DFT results

With r2SCAN, we obtain for IrNiSr₂Zn₆ in R3̄m a mean interband ε2 from 800 to 2500 nm of 26. Calculations on MoB-type BW with r2SCAN (remark: metallic, and in good metals electrons carry most of the heat) yield an electronic thermal conductivity by Wiedemann Franz at 300 K of 49 W/(m K), a bulk over shear modulus of 1.64, a longitudinal sound speed of 6.48 km/s, a transverse sound speed of 3.76 km/s, a mean sound speed of 4.17 km/s, a Debye temperature of 570 K and a minimum lattice thermal conductivity of 1.6 W/(m K). When BW (I41/amd) is measured, the Debye temperature is 391 K (calorimetric, low-temperature specific heat).